Simulation summary

crystal & space group & system & method & remark & result \\
\hline
the gas-phase reaction Hf(NMe2)3(OMe) → Hf(NMe2)3 + OMe & - & - & r2SCAN-D4//PBE0-D3(BJ) & not checked against measurements & enthalpy of bond dissociation at 298 K 476.3 kJ/mol \\
hydrogenated amorphous silicon carbonitride (SiCN:H) with 21% H (modelled as Si46N32C26H28) & - & reaction Si-C + H2O → Si-OH + H-C of one molecule with one Si-C bond, at one 1.92 Å bond picked as typical, with the attacked Si bonded to 1 H, 1 N and 2 C, and the leaving C to 4 Si at angles of 97°, 111° and 119° to the bond & PBE0-D3(BJ) on r2SCAN+rVV10 geometries & the same calculation in r2SCAN+rVV10 missed its lab check on reaction energies; the glass is a bond-switching model; this glass's gap and easiest reactions may be those of defects & energy change on reaction, starting from the free gas and the gas-free glass (negative when favoured) -0.59 eV \\
monoclinic HfO2 & P21/c & interstitial O next to interstitial O, charge +1, spin 1/2, about C1 symmetry, nucleus: Hf with 8 O at 2.04 to 2.82 Å, 2.82 Å from the atom with the most spin & r2SCAN on HSE06 geometries & - & local spin population from Voronoi analysis 0.000 electrons \\
KAu$_3$Sn$_3$ & #59 & r2SCAN structure, axes a < b < c & LAK & - & specific Sharvin conductance, (001) plane 0.382 ×10¹⁵ S/m²; specific Sharvin conductance, (100) plane 0.406 ×10¹⁵ S/m²; specific Sharvin conductance, (010) plane 0.311 ×10¹⁵ S/m²; specific Sharvin conductance, (110) plane 0.384 ×10¹⁵ S/m²; specific Sharvin conductance, (101) plane 0.395 ×10¹⁵ S/m²; specific Sharvin conductance, (011) plane 0.333 ×10¹⁵ S/m² \\
Ta(CH3)3(NH2)Cl2 adsorbed on N-terminated ε-TaN(10-11) & - & - & RPBE//rev-vdW-DF2 & the same calculation in rev-vdW-DF2 missed its lab check; a bond is so stretched that an adsorbate may be little more than its pieces; a pose with a barely broken bond is lower; some starts fell apart, so it may be short-lived & E$_{form}$ (ref. Ta(s), CH$_4$(g), HCl(g), NH$_3$(g), H$_2$(g)) 0.56 eV \\
the gas-phase dissociative electron attachment e⁻ + SiEt(OMe) → Si(OMe)⁻ + C2H5 & - & - & r2SCAN-D4//ωB97X-D3(BJ) & not checked against measurements & thermodynamic threshold (T = 0 K) 2.05 eV \\
slab of Ge(111) whose top-layer atoms are each capped with one H & - & etch step (*Ge)3GeH + HF(g) + H2O(g) → (*Ge)2GeHF + *GeH + H2O(g) (HF breaking the Ge-Ge back bond, with H2O as the proton's relay), 1.25 nm² cell & transition-state theory on r2SCAN+rVV10 & this method missed its lab check on barriers & log₁₀ of the surface reaction rate constant k (s⁻¹) from the adsorbed state at 25 °C -24.7; log₁₀ of the surface reaction rate constant k (s⁻¹) from the adsorbed state at 250 °C -9.3; log₁₀ of the surface reaction rate constant k (s⁻¹) from the adsorbed state at 600 °C -1.1 \\
elementary step AlHF$_2$* → AlHF* + F* at the Al/Rh-terminated (110) surface of RhAl & - & - & rev-vdW-DF2 & this method puts whole depositions too far uphill; a bond is so stretched that an adsorbate may be little more than its pieces & reaction energy with each species adsorbed separately 0.82 eV \\
diamond (C) & - & substitutional rhodium impurity, with the pure elements as reservoirs & r2SCAN with HSE06 band edges & not converged with the cell's size; not checked against measurements & defect formation enthalpy with the Fermi energy at midgap 9.67 eV; most stable charge state with the Fermi level at midgap 1 e \\
amorphous In-Ga-Zn-O (In:Ga:Zn = 2:1:1) & - & In atom (bonded to 5 O and 1 H; to 6 O without the defect; 2.15 Å from the defect) at an O vacancy holding two H (charge +2; as one H on metal and a hydroxyl; the missing O was bonded to 1 In, 1 Ga and 1 Zn; nearest metals Ga at 1.8 Å, Zn at 2.1 Å, In at 2.1 Å, Ga at 3.0 Å and Zn at 3.6 Å) & r2SCAN meta-GGA & not checked against measurements; a learned potential made the glass; includes a lasting rearrangement of the glass; without the cell's charged background, about 0.2 eV higher per unit of positive charge; with the core hole its sign may differ & In 1s XPS binding energy shift (initial-state approximation) referenced to the mean of all In sites in the defect-free film -0.06 eV; In 1s binding energy shift in the initial-state approximation, relative to the same atom without the defect 0.62 eV \\
amorphous Al$_2$O$_3$ with a surface OH density of 7.2 nm⁻² & - & N atom (bonded to 3 H, and to Al of the surface) of intact adsorbed NH3, coverage 0.90 per nm² & PBEsol ΔSCF on r2SCAN+rVV10 geometries & one small patch, and a learned potential made the glass; the surface is metastable, as it has a lower form & N 1s binding energy (referenced to the vacuum level of the adsorbate-free surface, calibrated to one measured line) 406.61 eV \\
c-BN & - & substitutional nickel on the boron site, neutral, 3 unpaired electrons & HSE06 (partly with r2SCAN force constants) + T-matrix and Boltzmann transport & the same calculation in r2SCAN missed its lab check; leaves out scattering by the defect's spin or reorientation; from a small supercell, whose images affect the defect strongly & 300 K lattice thermal conductivity at a defect density of 1E17 cm-3 900 W m-1 K-1; phononic thermal conductivity at 300 K with 1 × 10¹⁸ defects per cubic centimeter 867 W m-1 K-1; phonon thermal conductivity at 300 K and a defect density of 1 × 10¹⁹ cm⁻³ 720 W m-1 K-1; k$_{ph}$ (300 K, defect conc. 1e20 cm⁻³) 388 W m-1 K-1; phononic thermal conductivity at 300 K with 1 × 10²¹ defects per cubic centimetre 126 W m-1 K-1 \\